γ-Y2Si2O7, Cd on the Y site (Cd_Y), 1 in 8; DFT-PBEsol; net spin moment of the cell 1 μB; largest spin moment on one atom 0.140 μB
Ti4WC4N (R-3m), P on the N site (P_N), 1 in 4; DFT-r2SCAN; substitution energy 3.5 eV